DFT results

r2SCAN run on hexagonal ordered Nb2CSi0.5Sn0.5 (space group P-6m2, hexagonal), neutral antisite Si on the Sn sublattice (Si_Sn), simulation box of 32 atoms finished: mean outward shift of the defect site's first shell of neighbours = -0.039 Å, largest shift of a host atom = 0.079 Å
PBEsol run on hexagonal CeGa2 (space group P6/mmm, hexagonal), neutral Ga vacancy defect (Vac_Ga), simulation box of 24 atoms finished: mean outward shift of the defect site's first shell of neighbours = -0.149 Å, largest shift of a host atom = 0.149 Å
r2SCAN run on tetragonal YTiPt6 (space group P4/mmm, tetragonal), neutral Pt vacancy defect (Vac_Pt) (next to 8 Pt and 4 Ti), simulation box of 32 atoms finished: mean outward shift of the defect site's first shell of neighbours = -0.064 Å, largest shift of a host atom = 0.083 Å
r2SCAN run on tetragonal NiAu3 (space group P4/mmm, tetragonal), neutral Au vacancy defect (Vac_Au) (12-fold site), simulation box of 32 atoms finished: mean outward shift of the defect site's first shell of neighbours = -0.050 Å, largest shift of a host atom = 0.073 Å
r²SCAN+rVV10 run on monoclinic MoVPt2Se8 (space group P2, monoclinic), neutral Pt vacancy defect (Va_Pt) (site 1 of 2), simulation box of 24 atoms finished: mean outward shift of the defect site's first shell of neighbours = -0.039 Å, largest shift of a host atom = 0.438 Å
r²SCAN+rVV10 run on triclinic TaMo3Se4Te4 (space group P1, triclinic), neutral Se vacancy defect (Vac_Se) (site 2 of 4), simulation box of 24 atoms finished: mean outward shift of the defect site's first shell of neighbours = -0.160 Å, largest shift of a host atom = 0.210 Å
r2SCAN run on monoclinic Hf5Nb3CN7 (space group Pm, monoclinic), neutral Nb vacancy defect (Vac_Nb) (site 2 of 3), simulation box of 32 atoms finished: mean outward shift of the defect site's first shell of neighbours = 0.086 Å, largest shift of a host atom = 0.149 Å
r2SCAN run on monoclinic Sc4SiAsS2 (space group P2/m, monoclinic), neutral As vacancy defect (Vac_As), simulation box of 32 atoms finished: mean outward shift of the defect site's first shell of neighbours = 0.044 Å, largest shift of a host atom = 0.049 Å
r2SCAN run on hexagonal RbPbAs (space group P6_3mc, hexagonal), neutral As vacancy defect (Vac_As), simulation box of 24 atoms (remark: doubtful: the cell, or its vacuum, may be too small for this result) finished: mean outward shift of the defect site's first shell of neighbours = 0.497 Å, largest shift of a host atom = 0.536 Å
r2SCAN run on YScN2 (space group Pmmm), neutral Y vacancy (site 1 of 2), 24-atom cell finished: mean outward shift of the defect site's first shell of neighbours = 0.141 Å, largest shift of a host atom = 0.166 Å
r²SCAN+D3(BJ) run on trigonal ordered MoS1.75Te0.25 (space group P3m1, trigonal), neutral S vacancy defect (Vac_S) (site 4 of 7), simulation box of 36 atoms finished: mean outward shift of the defect site's first shell of neighbours = -0.004 Å, largest shift of a host atom = 0.098 Å
r2SCAN run on monoclinic Pt5NiGe3 (space group Cm, monoclinic), neutral antisite Pt on the Ge sublattice (Pt_Ge) (next to 1 Ni and 8 Pt), simulation box of 27 atoms finished: mean outward shift of the defect site's first shell of neighbours = 0.152 Å
r2SCAN run on tetragonal TaNi (space group P4/mmm, tetragonal), neutral Ta vacancy defect (Vac_Ta), simulation box of 32 atoms finished: mean outward shift of the defect site's first shell of neighbours = -0.065 Å, largest shift of a host atom = 0.190 Å
r2SCAN run on Ta3Pd2 (space group I4/mmm), neutral Ta vacancy (next to 5 Pd and 9 Ta), 25-atom cell finished: mean outward shift of the defect site's first shell of neighbours = -0.048 Å, largest shift of a host atom = 0.242 Å
r2SCAN run on Zr3V2C5 (space group R-3m), neutral C vacancy (next to 6 V), 40-atom cell finished: mean outward shift of the defect site's first shell of neighbours = 0.147 Å, largest shift of a host atom = 0.151 Å
r2SCAN run on monoclinic K2IrO4 (space group C2/m, monoclinic), neutral Ir vacancy defect (Vac_Ir), simulation box of 28 atoms finished: mean outward shift of the defect site's first shell of neighbours = 0.323 Å, largest shift of a host atom = 0.410 Å
r2SCAN run on cubic LiSr4B3N6 (space group Im-3m, cubic), neutral N vacancy defect (Vac_N), simulation box of 28 atoms finished: mean outward shift of the defect site's first shell of neighbours = 0.011 Å, largest shift of a host atom = 0.294 Å
r2SCAN run on tetragonal TiRh4Al3 (space group P4/mmm, tetragonal), neutral Al vacancy defect (Vac_Al) (site 2 of 3), simulation box of 32 atoms finished: mean outward shift of the defect site's first shell of neighbours = 0.009 Å, largest shift of a host atom = 0.068 Å
r2SCAN run on monoclinic K2PtTe2 (space group C2/m, monoclinic), neutral K vacancy defect (Vac_K), simulation box of 35 atoms finished: mean outward shift of the defect site's first shell of neighbours = -0.034 Å, largest shift of a host atom = 0.365 Å
r2SCAN run on BaAg2SiSe2Te2 (space group C2), neutral Ba vacancy, 32-atom cell finished: mean outward shift of the defect site's first shell of neighbours = 0.026 Å, largest shift of a host atom = 0.761 Å
r2SCAN run on orthorhombic Ga7As5Sb2 (space group Imm2, orthorhombic), neutral antisite Sb on the As sublattice (Sb_As) (site 3 of 3), simulation box of 28 atoms finished: mean outward shift of the defect site's first shell of neighbours = 0.127 Å, largest shift of a host atom = 0.145 Å
r2SCAN run on tetragonal BaZn2GeSi (space group I4mm, tetragonal), neutral Ge vacancy defect (Vac_Ge), simulation box of 25 atoms finished: mean outward shift of the defect site's first shell of neighbours = 0.122 Å, largest shift of a host atom = 0.155 Å
r2SCAN run on orthorhombic Ca2MgSbBi (space group Cmc2_1, orthorhombic), neutral antisite Ca on the Mg sublattice (Ca_Mg), simulation box of 30 atoms finished: mean outward shift of the defect site's first shell of neighbours = 0.120 Å, largest shift of a host atom = 0.238 Å
r2SCAN run on Hf4Ir3Cu (space group Pmm2), neutral Hf vacancy (next to 2 Hf and 7 Ir), 32-atom cell finished: mean outward shift of the defect site's first shell of neighbours = -0.025 Å, largest shift of a host atom = 0.112 Å
r2SCAN run on monoclinic ordered Cd0.375Hg0.5Zn0.125Te (space group Pm, monoclinic), neutral antisite Te on the Hg sublattice (Te_Hg) (site 2 of 4), simulation box of 32 atoms finished: mean outward shift of the defect site's first shell of neighbours = 0.130 Å, largest shift of a host atom = 1.105 Å
r2SCAN run on triclinic Nb5S2 (space group P-1, triclinic), neutral S vacancy defect (Vac_S), simulation box of 28 atoms finished: mean outward shift of the defect site's first shell of neighbours = -0.111 Å, largest shift of a host atom = 0.319 Å
PBEsol run on In5Bi (space group R32), neutral In vacancy (next to 3 Bi and 9 In), 24-atom cell finished: mean outward shift of the defect site's first shell of neighbours = -0.074 Å, largest shift of a host atom = 0.250 Å
r2SCAN run on SrPtCuZn (space group R3m), neutral Zn-on-Pt antisite, 32-atom cell finished: mean outward shift of the defect site's first shell of neighbours = -0.024 Å, largest shift of a host atom = 0.088 Å
PBEsol run on tetragonal Mn4FeAl5 (space group P4/mmm, tetragonal), neutral Al vacancy defect (Vac_Al) (site 1 of 3), simulation box of 40 atoms (remark: doubtful) finished: mean outward shift of the defect site's first shell of neighbours = -0.071 Å, largest shift of a host atom = 0.120 Å
PBEsol run on cubic Ba2UNiO6 (space group Fm-3m, cubic), neutral U vacancy defect (Vac_U), simulation box of 40 atoms finished: mean outward shift of the defect site's first shell of neighbours = 0.228 Å, largest shift of a host atom = 0.266 Å
r2SCAN run on In2Ga3AsSb4 (space group Cm), neutral Sb-on-Ga antisite (site 2 of 3), 30-atom cell finished: mean outward shift of the defect site's first shell of neighbours = 0.255 Å, largest shift of a host atom = 0.259 Å
r2SCAN run on monoclinic Zn7S6Se (space group Cm, monoclinic), neutral S vacancy defect (Vac_S) (site 5 of 6), simulation box of 28 atoms finished: mean outward shift of the defect site's first shell of neighbours = -0.162 Å, largest shift of a host atom = 0.666 Å